Simulation summary

r2SCAN+rVV10 gives nitrogen substituted on the oxygen site at the 180° domain wall on (010) in ferroelectric Pca2_1 Hf₀.₅Zr₀.₅O₂ (with the tetragonal pattern kept and the polar layers in register, cations ordered in planes that alternate along c, at -1% biaxial strain across the polar axis, charge -1, defect at (0.25, 0.75, 0.25) of the non-polar parent's cell, 3-fold O site, one defect per 53 Å² of wall) (remark: not checked against measurements; uncorrected for its images' field, which can attract the wall) a size of its energy difference between the two domains of 0.043 eV.
r2SCAN+rVV10 predicts that aluminum substituted on the hafnium site at the 180° domain wall on (010) in ferroelectric Pca2_1 HfO₂ (tetragonal pattern retained, polar layers in registry, -1% biaxial strain perpendicular to the polar axis, charge state -1, defect at fractional (0, 0, 0) of the non-polar parent, 53 Å² of wall area per defect) (remark: not checked against measurements; uncorrected for its images' field, which can attract the wall) has a size of its energy difference between the two domains of 0.000 eV.
HSE06 on r2SCAN+rVV10 geometries predicts that silicon substituted on the hafnium site at the 180° domain wall on (010) in ferroelectric Pca2_1 HfO₂ (tetragonal pattern retained, polar layers in registry, +1% biaxial strain perpendicular to the polar axis, charge state 0, defect at fractional (0, 0, 0) of the non-polar parent, 53 Å² of wall area per defect) (remark: not checked against measurements) has a size of its energy difference between the two domains of 0.001 eV.